First-principles data

- In3GaSe2S2 [R3m], +1% biaxial strain in the (0001) plane: PBE+D3(BJ) unit-cell parameter a 3.920 Å, c-axis lattice parameter 48.21 Å, ρ$_{calc}$ 4.941 g/cm³, mean nearest-neighbor separation 2.565 Å, shortest Ga–X distance (X in the first shell) 2.451 Å, longest Ga–X distance (X = first-shell neighbor) 2.629 Å
- rutile titanium(IV) oxide [P4$_2$/mnm], under biaxial strain of +1% in the (001) plane, other dimensions fixed: GW (G0W0 from PBEsol) calculated direct band gap 3.251 eV; vs experiment: unstrained TiO2 (rutile, P42/mnm): smallest direct gap = 3.2 eV